First-principles data

transition-state theory on ωB97M-V//r2SCAN+rVV10 gives the reaction [C2H2N3]* + Mo(CO)6 → [C2H2N3]Mo(CO)5* + CO at a full inhibitor layer of 1,2,4-triazole (bound by triazole + OH* → C2H2N3* + H2O; 3.4 per nm²) on amorphous SiO2 with 4.1 OH/nm² (1.45 nm² cell, gas at 10 Pa) (remark: not checked against measurements; an unconfirmed saddle; one patch of a glass that a learned potential made; the slab has a lower form; with estimated vibrations) an activation energy of the reaction from the adsorbed state, from the local Arrhenius slope at 250 °C of 1.37 eV, a decadic logarithm of the rate coefficient in s⁻¹ for reaction out of the adsorbed state at 250 °C of -0.2, a base-10 logarithm of the reverse rate coefficient in s⁻¹ at 250 °C of 4.0 and a log10 of the reaction probability at 250 °C of -11.5.

transition-state theory on rev-vdW-DF2//r2SCAN+rVV10 predicts that the reaction [C5H9O2]* + Ru(tmm)(CO)3 → [C5H9O2]Ru(tmm)(CO)2* + CO (Ru(tmm)(CO)3 = tricarbonyl(trimethylenemethane)ruthenium) at a full inhibitor layer of pivalic acid (bound by tBuCOOH + NH2* → C5H9O2* + NH3; 3.4 per nm²), less one molecule per cell, on amorphous Si3N4 with 4.3 NH2 and 4.3 NH per nm² (1.16 nm² cell, gas at 10 Pa) (remark: not checked against measurements; its edge-sharing tetrahedra may be unusually reactive; one patch of a glass that a learned potential made; the slab has a lower form; with estimated vibrations) has an activation energy of the reaction from the adsorbed state, from the local Arrhenius slope at 250 °C of 1.89 eV, a decadic logarithm of the rate coefficient in s⁻¹ for reaction out of the adsorbed state at 250 °C of -4.8, a base-10 logarithm of the reverse rate coefficient in s⁻¹ at 250 °C of 9.9 and a log10 of the reaction probability at 250 °C of -17.3.